(001)-oriented Fe5Ir3 surface in Cmmm, orthorhombic
functional: r²SCAN+rVV10
specific surface energy: 2.8 J/m²

(011)-oriented Sr3Au11 surface in Immm, orthorhombic
functional: r2SCAN meta-GGA
specific surface energy: 0.8 J/m²

(101)-oriented K2Ga3 surface in I4/mmm, tetragonal
functional: r2SCAN meta-GGA
specific surface energy: 0.3 J/m²

(010)-oriented Na3BiO4 surface in P2/c, monoclinic
functional: r2SCAN meta-GGA
specific surface energy: 0.7 J/m²

(01-12)-oriented 3R-copper(I) chromite surface
functional: r²SCAN+U
specific surface energy: 1.2 J/m²

MgFeTi4O10 in Amm2, (100) surface
functional: r2SCAN meta-GGA
specific surface energy: 0.9 J/m²

(001)-oriented Sr5Ti5O13 surface in P-1, triclinic
functional: r2SCAN meta-GGA
specific surface energy: 1.1 J/m²

(021)-oriented monoclinic Cu2SiS3 surface in Cc, monoclinic
functional: r2SCAN meta-GGA
remark: may be polar
specific surface energy: 0.5 J/m²

(01-12)-oriented Sc2ZrN3 surface in P-3m1, trigonal
functional: r2SCAN meta-GGA
specific surface energy: 1.5 J/m²

(001)-oriented CaRu2Ge2 surface in I4/mmm, tetragonal
functional: r2SCAN meta-GGA
specific surface energy: 1.1 J/m²

(20-21)-oriented Nb2Ni3Ga surface in P63/mmc, hexagonal
functional: r2SCAN meta-GGA
specific surface energy: 2.4 J/m²

(110)-oriented NbSiO4 surface in I41/amd, tetragonal
functional: r2SCAN meta-GGA
specific surface energy: 1.1 J/m²